Simulation summary

We ran r2SCAN on chromium(II) fluoride (CrF2) (P21/c, no. 14) and found that its calculated smallest direct gap is 1.54 eV.
We ran r2SCAN+U on Sr2InMoO6 (P21/c) and found that its maximum local magnetic moment is 0.53 μB, its magnetization is 0.09 T and its lowest energy among non-FM spin configurations, referenced to FM is 1 meV per magnetic atom.
We ran r2SCAN on AlLuMg (P-62m, no. 189) (spin-restricted) and found that its bulk modulus B0 is 63 GPa.
When Ca4U2O9 (P-3c1) is calculated with r2SCAN, the V/N is 15 Å³ per atom.
We ran r2SCAN on NaPd2Sb2 (I4/mmm, no. 139) and found that its heat of formation is -0.4 eV atom⁻¹.
We ran PBE on TlBaCl3 (Pnma) and found that its V/N is 35 Å³ per atom.
When IIrTe (P63mc, no. 186) is calculated with r2SCAN+rVV10, the heat of formation is -0.2 eV atom⁻¹.
We ran r2SCAN on AgSnF8 (Cc) and found that its V/N is 14 Å³ per atom.
When CoHf4P (P4/mcc, no. 124) is calculated with r2SCAN, the V/N is 18 Å³ per atom.
We ran r2SCAN+rVV10 on AuRbTe2 (P4/mbm, no. 127) and found that its heat of formation is -0.6 eV atom⁻¹.
We ran r2SCAN on Al2Hf (Fd-3m, no. 227) and found that its density ρ is 7.52 g/cc, its cohesive energy Ec is 5.02 eV atom⁻¹ and its DOS(EF) is 0.23 per eV per atom. Measurements on Al2Hf (P63/mmc) find a density of 7.532 g/cm³ (X-ray).
We ran r2SCAN+rVV10 on AsNaO6Te (P312, no. 149) and found that its calculated electronic band gap is 3.6 eV.
We ran r2SCAN+U on Co4Mn11O24 (Cm, no. 8) and found that its net magnetization is 0.6 Bohr magnetons per atom.
We ran r2SCAN on BiClF6Rb (Pm, no. 6) and found that its density ρ is 3.31 g/cc, its formation energy ΔEcp relative to the most competing phases is 40 meV per atom and its cohesive energy Ec is 3.17 eV atom⁻¹.
We ran HSE06 on CsNaTe (P4/nmm, no. 129) and found that its calculated electronic band gap is 2.9 eV.
When Cs2I6Pd (I4/mmm, no. 139) is calculated with HSE06, the calculated electronic band gap is 1.0 eV.
When aluminum titanate (Al2TiO5) (Amm2, no. 38) is calculated with r2SCAN+rVV10, the calculated smallest direct gap is 3.80 eV.
We ran r2SCAN on YNi3Al2 (P6/mmm) and found that its V/N is 15 Å³ per atom.
We ran r2SCAN on CsO3Pt2 (P-3m1, no. 164) and found that its electronic dielectric permittivity εel (r2SCAN meta-GGA) is 5.58.
We ran r2SCAN on LiSr2OsO6 (I4/m) and found that its V/N is 12 Å³ per atom.
We ran r2SCAN on O25Pb7Si6Th3 (P1, no. 1) and found that its density ρ is 7.42 g/cc, its formation energy ΔEcp relative to the most competing phases is 38 meV per atom and its cohesive energy Ec is 6.01 eV atom⁻¹.
We ran r2SCAN+rVV10 on LiRhRuI6 (P312) (no spin) and found that its V/N is 30 Å³ per atom.
We ran PBE on Li3MnN3Sr (R-3, no. 148) and found that its net magnetization is 0.0 Bohr magnetons per atom.
We ran r2SCAN on V3Al (Pm-3n) and found that its heat of formation is -0.2 eV atom⁻¹.